Calculated properties

AMSET without the carriers' screening of phonons (r²SCAN's bands fitted to HSE06's, with spin-orbit coupling) run on rhombohedral Bi2Te3 finished: AMSET thermopower at 600 K for 10¹⁹ cm⁻³ hole doping = -17 μV/K, hole POP scattering rate at 600 K (undoped crystal) = 117.7 per ps, Fröhlich scattering fraction for holes in the impurity-free crystal at 600 K = 80 %
AMSET without the carriers' screening of phonons (r²SCAN's bands fitted to HSE06's, with spin-orbit coupling) run on Zn4Se3S [P-43m], temperature: 600, bands: hse06, carriers: holes, doping: 19 finished: AMSET thermopower at 600 K for 10¹⁹ cm⁻³ hole doping = 412 μV/K, maximum p-type power factor at 600 K from AMSET = 11.7 μW/(cm K²), maximum p-type power factor along the best axis at 600 K from AMSET = 11.7 μW/(cm K²), best-to-worst-axis S²σ ratio at 600 K from AMSET, at the hole concentration that maximises the best-axis S²σ = 1.0, figure of merit zT at 600 K and optimal hole doping, using an assumed value of κ_l = 0.46